Simulation summary

monoclinic Tl2HSBr [P2_1/m, No. 11], ε = +2% along [100], all other strain components zero / r2SCAN meta-GGA / lowest optical phonon at the zone centre (negative if imaginary) 22.29 cm⁻¹ / mean electronic relative permittivity 5.480 / long-wavelength refractive index (mean over directions) 2.341
Mn2CoIn [F-43m], -0.5% biaxial strain in the (111) plane / DFT (PBEsol) (remark: not the ground state) / volume 13.8 Å³/atom
orthorhombic La2Ir2Ni [Immm, No. 71], +1.5% isotropic strain within the (001) plane / HSE06 hybrid DFT / lowest optical phonon at the zone centre (negative if imaginary) 64.20 cm⁻¹
triclinic Au2HPS4 [P1, No. 1] / r²SCAN+D3(BJ) / volume 21.2 Å³/atom
rhombohedral KSbTe2 [R-3m, No. 166] / DFT (PBEsol) / elastic constant C33 45.16 GPa / elastic constant C44 19.20 GPa / Poisson's ratio (Hill average) 0.262 / longitudinal speed of sound in a polycrystal 3.198 km/s / transverse speed of sound in a polycrystal 1.816 km/s / elastic Debye temperature 184.5 K
trigonal KLi2LaP2 [P-3m1, No. 164] / r2SCAN meta-GGA / electron effective mass 0.90 m_e
monoclinic MgAs2 [P2_1/m, No. 11] / DFT (PBEsol) / volume 21.4 Å³/atom
trigonal TiPtS3Se [P3m1, No. 156], -1.6% isotropic strain within the (0001) plane / DFT-LDA / density of states within about 0.2 eV of the Fermi level 0.283 states/eV per atom / energy relative to the unstrained cell 5.418 meV/atom / mean in-plane stress, positive in tension -2.933 GPa
monoclinic Mo3C2 [C2/m, No. 12] / SCAN / calculated band gap 0.00 eV [experimental value: Mo3C2 (phase not stated): band gap 0 eV (metallic, no gap)]
monoclinic Mg2ZnC3N6 [C2/m, No. 12] / DFT (PBEsol) / lowest optical phonon at the zone centre (negative if imaginary) 134.8 cm⁻¹ / mean electronic relative permittivity 3.899 / long-wavelength refractive index (mean over directions) 1.975
orthorhombic Ca6Ni2PdIn3 [Cmmm, No. 65] / DFT (PBEsol) / longitudinal speed of sound in a polycrystal 4.017 km/s / transverse speed of sound in a polycrystal 2.191 km/s / elastic Debye temperature 254.4 K
monoclinic Te4Sb3AsCl4 [Cm, No. 8], -2% isotropic strain within the (001) plane / DD-RSH-CAM / calculated smallest direct gap 1.313 eV
trigonal Ti2MoRu9 [P-3m1, No. 164] / DFT (PBEsol) / elastic constant C33 526.0 GPa / elastic constant C44 116.2 GPa / Poisson's ratio (Hill average) 0.300 / longitudinal speed of sound in a polycrystal 6.516 km/s / transverse speed of sound in a polycrystal 3.482 km/s / elastic Debye temperature 482.9 K
monoclinic Cu2HgGeSe3Te [Cm, No. 8] / PET-OMAD-S (machine-learned potential) / elastic Debye temperature 202.2 K
ZnYGaSe2STe [P1] / PBEsol+U / hole mass (harmonic mean over directions) 0.420 m_e
irarsite (IrAsS) [P2_13, No. 198] / PET-OMat-S+D3(BJ) (machine-learned potential) / volume 16.2 Å³/atom